Calculated properties

## Mn/Rh(111) (single adatom, 3% biaxial tensile strain)
PBEsol results
distance to the nearest Rh atom (at its lowest site): 2.43 Å
height above the clean surface's outermost atom (at its lowest site): 1.76 Å
Bader charge (at its lowest site): 0.61 e
magnitude of its Hirshfeld spin moment (at its lowest site): 4.10 μB
energy in the hcp hollow less that in the fcc hollow: -0.099 eV